## bare Ru(0001) against SiOCH (modelled by methylated amorphous SiO2 with 2.8 Si-CH3 and 1.4 OH per nm²), initial uptake of (1-ethyl-1,4-cyclohexadiene)(ethylbenzene)ruthenium after the inhibitor bis(dimethylamino)dimethylsilane (100 Pa; a layer with a one-molecule gap in each cell wherever it stays, which leaves SiOCH with none), gas-phase precursor at a pressure of 10 Pa
transition-state theory on optB88-vdW//r²SCAN+rVV10 (no better than guessing on published processes) results
remark: r2SCAN+rVV10 missed its lab check on sticking probabilities; first steps on ideal surfaces, not a film's selectivity; one patch of a glass that a learned potential made; the limits are for a further step that takes 1 s or no time; the slab may have a lower form; this approach missed its lab check on selectivity; uptake on Ru(0001) is rough; uptake on SiOCH may be too low
lower limit of log10 of the uptake rate on Ru(0001) over that on SiOCH (150 °C): 8.7
lower limit of log10 of the uptake rate on Ru(0001) over that on SiOCH (250 °C): 5.9
lower limit of log10 of the uptake rate on Ru(0001) over that on SiOCH (350 °C): 3.0
upper limit of log10 of the uptake rate on Ru(0001) over that on SiOCH (150 °C): 10.6
upper limit of log10 of the uptake rate on Ru(0001) over that on SiOCH (250 °C): 12.4
upper limit of log10 of the uptake rate on Ru(0001) over that on SiOCH (350 °C): 12.6